Ba3Pd2Cu2 (space group C2/m), (010) surface, 10.9 Å film by r²SCAN+SOC → electronic DOS in a window of about ±0.2 eV centered on the Fermi energy 0.495 states/eV per atom